Simulation summary

## NaTa(BO3)2 (No. 163)
HSE06, on the structure from r2SCAN results
high-frequency dielectric constant (HSE06): 3.11